{"formula": "fcc hafnium", "xc": "PW91", "electronic DOS in a window of about ±0.2 eV centered on the Fermi energy [states/eV per atom]": 1.424, "average vF [10⁵ m/s]": 4.789}
{"formula": "PtGe", "sg": "F-43m", "xc": "MS2", "electronic DOS in a window of about ±0.2 eV centered on the Fermi energy [states/eV per atom]": 0.436, "average vF [10⁵ m/s]": 9.218}